[PBE+U] Ti2V4O9 (titanium vanadium oxide) [#165]: a-axis lattice constant = 5.140 angstrom, lattice parameter c = 14.23 angstrom
[PBEsol] Sr2HfZrO6 (strontium hafnium zirconium oxide) [#225]: calculated minimum direct band gap = 3.475 eV
[LDA] AsBrCaMn [#25] (remark: not the ground state): near-Fermi-level density of states (DOS, window half-width ≈ 0.2 eV) = 0.198 states/eV per atom, average Fermi velocity = 2.800 10⁵ m/s, spin polarisation of the electronic states near the Fermi level = -21.70 %, highest spin magnetic moment among all atomic sites = 4.728 Bohr magnetons
[PBEsol] CdGeMgO6Sn [#146], +1.5% equibiaxial strain in (0001): calculated bandgap energy = 1.47 eV
[r2SCAN] CNNbTa [#174], ε_[0001] = -2%, uniaxial: calculated bandgap energy = 0.00 eV
[LDA] BiSbSe2Te, two-dimensional crystal, +1.5% in-plane biaxial strain: softest optical mode frequency at q = 0 (negative if unstable) = 48.20 cm-1
[HSE06@PBE] ordered In1.5Al0.5O3 [#8]: calculated bandgap energy = 2.38 eV
[PBE+D3(BJ)] Ge5P6Si [#8] (remark: doubtful: the gap is so narrow that the bands may be inverted): direction-averaged hole mass m_h (harmonic mean) = 0.252 m_e
[PBE] Hf2ZrTiO8 (hafnium zirconium titanium oxide) [#38] (remark: doubtful: it includes the strain energy of another functional's geometry): E_form = -3.34 eV/atom
[HSE06] NaLaTi2O6 (sodium lanthanum titanium oxide) [#38], sheared by +5.4% between the [010] and [001] axes: calculated minimum direct band gap = 4.255 eV
[PBE+D3(BJ)] ordered AlTe0.5Se0.5 [#160], sheared by +1.5% between the [11-20] and [0001] axes: calculated minimum direct band gap = 1.264 eV
[GFN1-xTB (tight binding)] In2PAs [P-4m2], +4.5% shear strain between [001] and [100]: energy difference ΔE with respect to the unstrained lattice = 4.088 meV/atom, shear stress τ = 1.091 GPa
[PBEsol] CoGeLa2O6 [#123]: E_form = -2.45 eV/atom
[PBEsol+D3(BJ)] Al2AsGa6P7 [#156]: calculated bandgap energy = 1.21 eV
[r2SCAN] O6Si2Zr [#21], pressurized to 6 GPa: cell volume per atom = 16.1 Å^3/atom
[rSCAN] GaBP2 [R3m]: E_form = -0.21 eV/atom